gaseous MoCl3(NH2)⁻, quartet, anion of: amidotrichloromolybdenum by ωB97M-V//ωB97X-D3(BJ) (remark: the doublet is spin-contaminated, so the true gap may differ much) -> E$_{elec}$(S = 1/2) − E$_{elec}$(S = 3/2) 0.55 eV
gaseous Fe(C2Me2)(CO)3⁺, quartet, cation of: (2-butyne)tricarbonyliron by ωB97M-V//ωB97X-D3(BJ) (remark: a ground state's spin is unsure) -> E$_{elec}$(S = 1/2) − E$_{elec}$(S = 3/2) 0.28 eV
gaseous NbF⁺, quartet, cation of: niobium monofluoride by r2SCAN-D4//ωB97X-D3(BJ) (remark: the doublet is spin-contaminated, so the true gap may differ much) -> E$_{elec}$(S = 1/2) − E$_{elec}$(S = 3/2) 0.55 eV
gaseous Mo(EtCp)2⁺, quartet, cation of: bis(ethylcyclopentadienyl)molybdenum by PBE0-D3(BJ)//ωB97X-D3(BJ) -> E$_{elec}$(S = 1/2) − E$_{elec}$(S = 3/2) 0.33 eV
gaseous IrF5⁺, quartet, cation of: iridium pentafluoride by ωB97M-V//ωB97X-D3(BJ) (remark: the doublet is spin-contaminated, so the true gap may differ much) -> E$_{elec}$(S = 1/2) − E$_{elec}$(S = 3/2) 0.46 eV
gaseous MoF(OH)⁺, quartet, cation of: fluoro(hydroxo)molybdenum by PBE0-D3(BJ)//ωB97X-D3(BJ) (remark: the doublet is spin-contaminated, so the true gap may differ much) -> E$_{elec}$(S = 1/2) − E$_{elec}$(S = 3/2) 0.48 eV
gaseous RhClBr2⁺, quartet, cation of: dibromochlororhodium by ωB97M-V//ωB97X-D3(BJ) (remark: a ground state's spin is unsure; the ion may have a lower form) -> E$_{elec}$(S = 1/2) − E$_{elec}$(S = 3/2) -0.02 eV
gaseous Ir(EtCp)⁻, quartet, anion of: (ethylcyclopentadienyl)iridium by ωB97M-V//ωB97X-D3(BJ) -> E$_{elec}$(S = 1/2) − E$_{elec}$(S = 3/2) 0.60 eV
gaseous MoCpF2, name: (cyclopentadienyl)difluoromolybdenum by B2GP-PLYP-D3(BJ)//ωB97X-D3(BJ) (remark: a ground state's spin is unsure) -> E$_{elec}$(S = 1/2) − E$_{elec}$(S = 3/2) 0.07 eV
gaseous MoMeCl3⁻, quartet, anion of: trichloro(methyl)molybdenum by r2SCAN-D4//ωB97X-D3(BJ) (remark: the doublet is spin-contaminated, so the true gap may differ much) -> E$_{elec}$(S = 1/2) − E$_{elec}$(S = 3/2) 0.56 eV
gaseous Rh(EtCp)⁻, quartet, anion of: (ethylcyclopentadienyl)rhodium by PBE0-D3(BJ)//ωB97X-D3(BJ) (remark: the doublet is spin-contaminated, so the true gap may differ much) -> E$_{elec}$(S = 1/2) − E$_{elec}$(S = 3/2) 0.35 eV
gaseous W(NtBu)(NMe2), name: (tert-butylimido)(dimethylamido)tungsten by r2SCAN-D4//ωB97X-D3(BJ) (remark: the doublet is spin-contaminated, so the true gap may differ much; a ground state's spin is unsure) -> E$_{elec}$(S = 1/2) − E$_{elec}$(S = 3/2) 0.14 eV
gaseous CoH(CO)⁺, quartet, cation of: carbonylhydridocobalt by PBE0-D3(BJ)//ωB97X-D3(BJ) (remark: a ground state's spin is unsure) -> E$_{elec}$(S = 1/2) − E$_{elec}$(S = 3/2) 0.20 eV
gaseous RuOCl, name: chlorooxoruthenium by B2GP-PLYP-D3(BJ)//ωB97X-D3(BJ) (remark: a ground state's spin is unsure) -> E$_{elec}$(S = 1/2) − E$_{elec}$(S = 3/2) 0.01 eV
gaseous CoCl(CO)2⁺, quartet, cation of: dicarbonylchlorocobalt by PBE0-D3(BJ)//ωB97X-D3(BJ) -> E$_{elec}$(S = 1/2) − E$_{elec}$(S = 3/2) 0.46 eV
gaseous MoOBr, name: bromooxomolybdenum by ωB97M-V//ωB97X-D3(BJ) (remark: the doublet is spin-contaminated, so the true gap may differ much) -> E$_{elec}$(S = 1/2) − E$_{elec}$(S = 3/2) 0.38 eV